Calculated properties

With r2SCAN+SOC, we obtain for a substitutional antimony impurity at the arsenic site in orthorhombic GaAlNAs (space group No. 17) (1 in 8) a density of states within about 0.4 eV of the Fermi level of 0.138 states/eV per atom.

With mBEEF, we obtain for orthorhombic TaRh₆Pt₅ (space group No. 65) a density of states within about 0.4 eV of the Fermi level of 1.067 states/eV per atom.

Calculations on Ta2Ru (space group Fmmm) with GGA-PBEsol (remark: doubtful: the average over energy may be far from the value at the Fermi level itself, and can even change the other way) yield a density of states within about 0.4 eV of the Fermi level of 0.798 states/eV per atom.

Calculations on a neutral vacancy on the gold sublattice (next to 3 Au, 4 Rh and 7 Zn) in trigonal Rh₂Au₃Zn₄ (space group No. 164) (36-atom cell) with GGA-PBEsol yield a density of states within about 0.4 eV of the Fermi level of 0.279 states/eV per atom.

With HSE06, we obtain for a neutral Sc-on-Zn antisite in ScAg2Zn (space group P4mm) (32-atom cell) a density of states within about 0.4 eV of the Fermi level of 0.434 states/eV per atom.

With HISS, we obtain for a neutral Ba vacancy in BaZnAlSi2 (space group I-4m2) (25-atom cell) a density of states within about 0.4 eV of the Fermi level of 0.213 states/eV per atom.

Calculations on a neutral Pt-on-Si antisite (4-fold site) in Sr2Pt4Si3 (space group C2) (36-atom cell) with r²SCAN (remark: doubtful: the cells may differ in a second way, such as a distortion that only some of them made, so their differences needn't come from the stated change) yield a density of states within about 0.4 eV of the Fermi level of 0.424 states/eV per atom.

With TM, we obtain for monoclinic Ti₆N (space group No. 12) a density of states within about 0.4 eV of the Fermi level of 0.912 states/eV per atom.